Crystal  System  Functional  Remark  Result
β-phase Si3N4 (0001) surface with areal densities of 6.0 NH2/nm² and 6.0 NH/nm²  band of the antisymmetric deformation of CH3 bonded to Si (4 modes per cell) at the reacting site after the step N-H* + SiMe3Cl → N-SiMe2Cl* + CH4, lateral cell size 1.5 nm²  PBEsol  not checked against measurements; the product may have lower forms  infrared intensity (per cell, field normal to the surface) 7.5 km/mol
bare silicon (001) surface with a 2×1 reconstruction  band of the Ge-H stretch of GeH bonded to three Si (one mode per cell) at the reacting site after the step PH3(g) → PH2* + H* (at the two atoms of one dimer (bare Si and bare Ge)), lateral cell size 2.4 nm²  PBEsol  not checked against measurements; the product may have lower forms; rough, from few k-points  infrared intensity (per cell, summed over both in-plane directions) 48 km/mol
α-cristobalite SiO2(101) with 4.9 single silanols per nm²  band of the O-H stretch of weakly hydrogen-bonded OH bonded to Si (the higher in wavenumber of 2 such; 2 modes per cell) at the reacting site before the step O-HfCl3* + N2H4 → O-HfCl2(NHNH2)* + HCl (earlier: HfCl4 binds at O-H and loses Cl as HCl), 1.6 nm² cell  rev-vdW-DF2  not checked against measurements  infrared intensity (per cell, field normal to the surface) 77 km/mol
H-covered 3C-SiC(001)-2×1  band of the bend of SiH bonded to two C and Si (the higher in wavenumber of 2 such; one mode per cell) at the reacting site after the step CH3(g) + H* → CH4(g) (at a surface Si atom), 1.5 nm² cell  rev-vdW-DF2  not checked against measurements; the product may have lower forms; less sure, as it couples to atoms that were held  infrared intensity (per cell, field normal to the surface) 0.0 km/mol
hydroxylated β-Ga2O3(010) bearing 5.8 terminal OH and 5.8 μ-OH per nm²  band of the bend of OH bonded to two Ga (the 2nd highest in wavenumber of 6 such; 4 modes per cell), lateral cell size 1.4 nm²  PBEsol  not checked against measurements; rough, from few k-points  infrared intensity (per cell, summed over both in-plane directions) 930 km/mol
hydroxyl-terminated α-Al2O3(0001) (15.3 μ-OH/nm²)  band of the bend of OH bonded to Mo (mixed with the Mo-O stretch of O bonded to Al and Mo; one mode per cell) at the reacting site after the step O-MoF5* + H2O → O-MoF4(OH)* + HF (earlier: MoF6 binds at O-H and loses F as HF), lateral cell size 1.4 nm²  PBEsol  not checked against measurements; the product may have lower forms  infrared intensity (per cell, field normal to the surface) 0.4 km/mol
hydroxylated m-HfO2(-111) with 2.3 terminal and 2.3 bridging OH groups per nm²  band of the Hf-O stretch of OH bonded to Hf (mixed with the torsion of OH bonded to Hf; one mode per cell) at the reacting site before the step O-H* + SiMe3Cl → O-SiMe3* + HCl, lateral cell size 1.3 nm²  PBEsol  not checked against measurements; rough, from few k-points  infrared intensity (per cell, summed over both in-plane directions) 26 km/mol
hydroxylated (-111) face of monoclinic-phase ZrO2 with bridge-bonded OH at an areal density of 4.5 nm⁻²  band of the bend of OH bonded to Hf and Zr (mixed with the Hf-O stretch of OH bonded to Hf and Zr; the 3rd highest in wavenumber of 3 such; one mode per cell) at the reacting site after the step O-H* + HfCl4 → O-HfCl3* + HCl, lateral cell size 1.3 nm²  PBEsol  not checked against measurements; the product may have lower forms; rough, from few k-points  infrared intensity (per cell, summed over both in-plane directions) 78 km/mol
hydroxylated wurtzite ZnO(0001), with 5.6 bridging OH per nm²  band of the bend of OH bonded to three Zn (the lower in wavenumber of 2 such; one mode per cell) at the reacting site after the step O-H* + SiMe3(NMe2) → O-SiMe3* + HNMe2, 1.1 nm² cell  r2SCAN+rVV10  not checked against measurements; the slab has an unscreened polarization field; the product may have lower forms  infrared intensity (per cell, field normal to the surface) 2.3 km/mol
H/Ge(110) (H-capped everywhere but the reacting site)  band of the Ge-H stretch of GeH bonded to three Ge (2 modes per cell) at the reacting site after the step AsH3(g) → AsH2* + H* (at two bonded surface atoms (bare Ge and bare Ge)), lateral cell size 1.4 nm²  PBEsol  not checked against measurements; the product may have lower forms  infrared intensity (per cell, field normal to the surface) 20 km/mol
bare AlN(10-10)  band of the rock of CH3 bonded to Si (the highest in wavenumber of 3 such; one mode per cell) at the reacting site after the step SiMe3(NMe2) → SiMe3* + NMe2*, lateral cell size 0.9 nm²  PBEsol  not checked against measurements; the product may have lower forms  infrared intensity (per cell, field normal to the surface) 67 km/mol
clean AlAs(110)  band of the umbrella of CH3 bonded to C (3 modes per cell) at the reacting site after the step AsH2C(CH3)3(g) → AsHC(CH3)3* + H* (at two bonded surface atoms (bare Al and bare As)), 1.4 nm² cell  r2SCAN+rVV10  not checked against measurements; the product may have lower forms  infrared intensity (per cell, field normal to the surface) 3.1 km/mol